crystal	theory	remark	singlet energy relative to the triplet [kJ/mol]
gaseous Ir(SiHCl2)Cl2	PBE0-D3(BJ)//ωB97X-D3(BJ)	the singlet is spin-contaminated, so the true gap may be twice this; strong spin-orbit coupling is left out	18.8